Computed values

PBE run on GeSi8Sn3 [No. 8] (remark: doubtful: it includes the strain energy of another functional's geometry) finished: formation energy from the elements = 0.14 eV atom⁻¹
PET-OMAD-S (machine-learned potential) run on Li2ZnCdAs2 [P-4m2] finished: compression modulus = 54 GPa